Computed values

Compound & Case & Theory & Remark & ω_harm [1/cm] & Harmonic wavenumber ν̃ of the deuterated analogue (D instead of H) [1/cm] \\
\hline
amorphous SiO2 with 4.1 OH/nm² & band of the O-H stretch of hydrogen-bonded OH bonded to Si (the higher in wavenumber of 2 such; one mode per cell) at the reacting site before the step O-H* + SiMe3(NEt2) → O-SiMe2(NEt2)* + CH4, 1.5 nm² per periodic cell & r2SCAN+rVV10 & such values missed their lab check in r2SCAN+rVV10; one small patch, and a learned potential made the glass & 3604 & 2624 \\